Simulation summary

rhombohedral magnesium mercury selenide Mg₄HgSe₅ [R3̄m, No. 166], same cell size and shape as Mg₄HgS₅ by DFT (r2SCAN) => median energy of the optical transitions 6.069 eV
tetragonal silver copper indium telluride AgCuIn₂Te₄ [I4̄2m, No. 121] by DFT (r2SCAN) => median energy of the optical transitions 3.158 eV
Tl4CdHgSe4 [P2/m] by DFT (PBEsol) => median energy of the optical transitions 2.789 eV
cubic GeH₄ [I4̄3m, No. 217] by rev-vdW-DF2 => median energy of the optical transitions 7.817 eV
Na2SnCl4I2 [I4/mmm] by DFT (PBEsol) => median energy of the optical transitions 6.909 eV
HfSn2PtS8 [P3m1], +3.6% biaxial strain in the (0001) plane by TM => median energy of the optical transitions 4.098 eV
rhombohedral Pb₃Cd₂S₃Se₂ [R3̄m, No. 166], same cell size and shape as Mg₂Pb₃S₃Se₂ by DFT (r2SCAN) => median energy of the optical transitions 3.619 eV
rhombohedral indium sulfide In₂S₃ [R3̄m, No. 166] by r2SCAN+D3(BJ) => median energy of the optical transitions 5.409 eV
BaF2 [P63/mmc], at 8 GPa by HSE06+BSE => median energy of the optical transitions 12.24 eV
triclinic cadmium hafnium tin oxide Cd₄Hf₃SnO₁₂ [P1̄, No. 2], +3% [001] uniaxial strain, lateral dimensions fixed by DFT (r2SCAN) => median energy of the optical transitions 8.140 eV, energy relative to the unstrained cell 10.12 meV/atom, uniaxial stress, positive in tension 8.829 GPa
Ga2GeS5 [Cmcm] by DFT (r2SCAN) => median energy of the optical transitions 5.019 eV
tetragonal lithium yttrium oxide LiYO₂ [P4/nmm, No. 129], same cell size and shape as LiBiO₂ by rev-vdW-DF2 => median energy of the optical transitions 7.696 eV